{"compound": "FeTaF6", "space_group": "Fm-3m, #225", "system": "-2% uniaxial deformation along [001]", "method": "PBEsol", "computed band gap [eV]": 0.00}